Computed values

We ran r2SCAN+D4 on P$_3$O$_2$F$_{11}$ [P1, no. 1] (spin polarization neglected) and found that its calculated VBM–CBM gap is 6.87 eV.
We ran DFT (r2SCAN) on FeTh$_2$Sb$_2$ [Pn$\bar{3}$m, no. 224] and found that its largest site-resolved magnetic moment is 2.20 Bohr magnetons, its magnetization is 0.00 T, its unsigned degree of spin polarisation at E$_F$ is 0.0 % and its energy change from FM to the most stable non-FM ordering is -108 meV per magnetic atom.
We ran r2SCAN+U on Ni$_2$LiO$_4$ [Imma, no. 74] and found that its magnetization M is 0.14 Bohr magnetons per atom.
We ran hybrid DFT (HSE06) on PdCa$_3$Br$_4$ [P$\bar{3}$m1, no. 164] and found that its calculated VBM–CBM gap is 1.02 eV.
When MnCuCl$_3$ [R$\bar{3}$, no. 148] is calculated with r2SCAN+U+rVV10, the density ρ is 3.58 g/cm³ and the formation energy with respect to competing phases is 18 meV atom⁻¹.
We ran hybrid DFT (HSE06) on Be$_2$YKF$_8$ [R32, no. 155] and found that its calculated min. direct gap is 8.91 eV, its density ρ is 2.76 g/cm³ and its formation energy with respect to competing phases is 53 meV atom⁻¹.
We ran r2SCAN+D3 on KCu2VS4 [Ama2] and found that its volume is 21.3 Å³ per atom.
When BaCaS$_2$O$_8$ [P321, no. 150] is calculated with DFT (r2SCAN), the formation energy per atom is -2.38 eV/atom.
We ran DFT (r2SCAN) on BaSrThHfO6 [R3] and found that its density ρ is 7.59 g/cm³, its formation energy with respect to competing phases is 82 meV atom⁻¹ and its crystal binding energy relative to isolated atoms is 6.92 eV/atom.
When Th$_2$AcPS$_4$ [Pna2$_1$, no. 33] is calculated with r2SCAN+rVV10, the density ρ is 7.24 g/cm³, the formation energy with respect to competing phases is 60 meV atom⁻¹ and the crystal binding energy relative to isolated atoms is 6.27 eV/atom.
We ran r2SCANh on Cr$_3$MnZn$_2$O$_8$ [P2/c, no. 13] and found that its largest site-resolved magnetic moment is 3.29 Bohr magnetons, its magnetization is 0.00 T and its energy change from FM to the most stable non-FM ordering is -33 meV per magnetic atom.
We ran r2SCAN+U on FeMnO$_3$ [Cc, no. 9] and found that its density ρ is 5.17 g/cm³. Measurements on FeMnO3 (bixbyite, Ia-3) find a density of 5.032 g/cm³ (X-ray).
When LaPt2Sn2 [P21/m] is calculated with DFT (r2SCAN), the magnetization M is 0.00 Bohr magnetons per atom.
We ran hybrid DFT (HSE06) on IrSbS [Pca2$_1$, no. 29] and found that its calculated min. direct gap is 2.22 eV.
We ran DFT (r2SCAN) on PbMnLa [P4/nmm, no. 129] and found that its volume is 27.4 Å³ per atom.
We ran DFT (r2SCAN) on Rh$_3$Hf$_5$ [P6$_3$/mcm, no. 193] and found that its density ρ is 13.34 g/cm³, its formation energy with respect to competing phases is 40 meV atom⁻¹, its crystal binding energy relative to isolated atoms is 6.69 eV/atom and its Fermi-level density of states is 0.88 per eV per atom.